alpha-Al2O3 (R-3c), Ca on Al's site next to Cl on O's site, charge +1, spin 1/2, about C1 symmetry, nucleus: Al with 6 O at 1.78 to 2.22 Å, 2.22 Å from the atom with the most spin
functional: r2SCAN on HSE06 geometries
quadrupole coupling eQVzz/h of ²⁷Al: -7.53 MHz
net spin on the atom (in its Voronoi cell): -0.005 electrons

wurtzite AlN (P63mc), Pd on Al's site, charge 0, spin 3/2, about C3v symmetry, nucleus: Al with 4 N at 1.89 to 1.91 Å, 4.98 Å from the atom with the most spin
functional: r2SCAN on HSE06 geometries
quadrupole coupling eQVzz/h of ²⁷Al: 2.41 MHz
net spin on the atom (in its Voronoi cell): 0.003 electrons